formula & space group & system & method & result \\
\hline
C18H12Br4 & P-1 & +2.4% biaxial strain in the (001) plane & HSE06+D3 & computed band gap 2.26 eV \\
K1 Pb2 Rb3 Sr2 & Pm & - & r²SCAN & mean distance from the Sr site to its 2 nearest neighbours 3.319 Å \\